r2SCAN predicts that NdZnSn (P63/mmc) has a states at the Fermi level per eV per atom of its element (Nd 5d) of 0.36, a states at the Fermi level per eV per atom of its element (Zn 3d) of 0.005, a states at the Fermi level per eV per atom of its element (Sn 5s) of 0.006 and a states at the Fermi level per eV per atom of its element (Sn 5p) of 0.10.

r2SCAN gives InZn2Rh4Fe (#123) a states at the Fermi level per eV per atom of its element (Fe 3d) of 0.26, a states at the Fermi level per eV per atom of its element (Rh 4d) of 0.48, a states at the Fermi level per eV per atom of its element (Zn 3d) of 0.011, a states at the Fermi level per eV per atom of its element (In 5s) of 0.031 and a states at the Fermi level per eV per atom of its element (In 5p) of 0.14.

r2SCAN gives Sn3W(PO4)6 (R3) a hole mass (in the ab plane) of 25 m_e and a hole mass (along c) of 4.2 m_e.

r2SCAN+rVV10 gives Zr3CrS8 (#166) (remark: metallic, and in good metals electrons carry most of the heat) a bulk over shear modulus of 2.89, a longitudinal sound speed of 3.91 km/s, a transverse sound speed of 1.90 km/s, a mean sound speed of 2.14 km/s, a Debye temperature of 228 K and a minimum lattice thermal conductivity of 0.55 W/(m K).

r2SCAN gives Mn2Pd3Ag (P4/mmm) a mean Bader charge (Mn) of 0.82 e, a mean Bader charge (Pd) of -0.57 e and a mean Bader charge (Ag) of 0.07 e.

r2SCAN predicts that Al5Ag2Ca (#71) has a mean Bader basin volume (Ca) of 14.8 Å³, a mean Bader basin volume (Ag) of 30.7 Å³ and a mean Bader basin volume (Al) of 15.3 Å³.

r2SCAN predicts that TaPdPt6 (P4/mmm) has a permittivity at 633 nm (ε1) of 0.31 and a permittivity at 633 nm (ε2) of 47.

r2SCAN predicts that Al2MgO4 (#63) has a mean Bader charge (Mg) of 1.77 e, a mean Bader charge (Al) of 2.59 e and a mean Bader charge (O) of -1.73 e.

r2SCAN+rVV10 predicts that MgRb4As2 (#166) has a quadrupole coupling size (As) of 24.8 MHz and a highest NQR line (As) of 12.4 MHz.

r2SCAN+rVV10 predicts that Ra4Fe2S4I5 (I4/m) has a volume of 34 Å³ per atom.

r2SCAN gives Ca2Cu3Si (P63/mmc) a colour CIELAB (L*) of 76, a colour CIELAB (a*) of -1, a colour CIELAB (b*) of -6 and a colour CIELAB (C*) of 6.

r2SCAN predicts that Y2SrSi3O10 (#11) has a gap slope with pressure of 50.7 meV/GPa, a computed gap slope with log volume of -4.62 eV, a computed least direct gap slope with log volume of -4.46 eV and a hydrostatic bulk modulus of 91.2 GPa.

r2SCAN gives Al2Cu2PdFeTi2 (#115) a largest spin moment within a sphere of 1.93 μB.

r2SCAN predicts that AlGa2V3 (#65) has a nearest neighbours (V–V) of 2.71 Å, a nearest neighbours (Ga–Al) of 2.72 Å and a nearest neighbours (V–Al) of 2.73 Å.

r2SCAN gives Hg2MgAgF8 (#2) a sizes of spin moments (with spin-orbit coupling, Ag) of 0.56 μB.

r2SCAN+rVV10 gives VNp3K4Te8 (#166) a states at the Fermi level per eV per atom of its element (Np 6d) of 0.063, a states at the Fermi level per eV per atom of its element (Np 5f) of 0.28, a states at the Fermi level per eV per atom of its element (V 3d) of 3.50, a states at the Fermi level per eV per atom of its element (Te 5s) of 0.002 and a states at the Fermi level per eV per atom of its element (Te 5p) of 0.17.

r2SCAN predicts that AlCuRhZr (#216) has a wavelength (dip in reflectance) of 650 nm and a reflectance (dip in reflectance) of 35 %.

r2SCAN+rVV10 predicts that C10H10Cl2CoN2O2 (C2/c) has a field gradient Vzz (N) of -3.58 ×10²¹ V/m², a field gradient's asymmetry (N) of 0.47, a quadrupole coupling size (N) of 1.77 MHz, a highest NQR line (N) of 1.54 MHz, a field gradient Vzz (Co) of -1.51 ×10²¹ V/m² and a field gradient's asymmetry (Co) of 0.52.

r2SCAN+rVV10 predicts that YLaBa2S4 (#10) has a wavelength (dip in reflectance) of 510 nm and a reflectance (dip in reflectance) of 4 %.

r2SCAN gives coesite (SiO2) an electron mass (at 18° from the normal to the ab plane) of 0.48 m_e, an electron mass (at 18° from a) of 0.48 m_e and an electron mass (along b) of 0.49 m_e. In experiments on SiO2 (amorphous), the electron mass is 0.5 m_e (film, tunnelling effective mass, thermally grown thin oxide, Fowler-Nordheim tunnelling).

r2SCAN gives Ga2RuCoY (#119) an electrons per atom (filled shells, Y 4d) of 1.8, a band centre from the Fermi level (filled shells, Y 4d) of -2.40 eV, an electrons per atom (filled shells, Co 3d) of 7.9, a band centre from the Fermi level (filled shells, Co 3d) of -1.23 eV, an electrons per atom (filled shells, Ru 4d) of 7.5 and a band centre from the Fermi level (filled shells, Ru 4d) of -2.01 eV.

HSE06 gives CoC4O4·6H2O (#14) a sizes of the largest moments within atomic spheres (Co) of 2.65 μB.

r2SCAN predicts that Sc6C2S (#162) has a shear modulus of 35.5 GPa, a Young's modulus of 92.7 GPa, a Poisson ratio of 0.30, a density of 3.17 g/cm³, a hydrostatic bulk modulus of 78.4 GPa and a universal anisotropy index of 6.2.

r2SCAN+U predicts that K2MnSe2O6 (#166) has a bulk over shear modulus of 2.13, a longitudinal sound speed of 4.83 km/s, a transverse sound speed of 2.60 km/s, a mean sound speed of 2.90 km/s, a Debye temperature of 346 K and a minimum lattice thermal conductivity of 0.90 W/(m K).